Calculated properties

TaW (space group Cmmm, no. 65) / revPBE (remark: doubtful: it includes the strain energy of another functional's geometry) / relative energy vs. the P2/m polymorph -9.85 meV/atom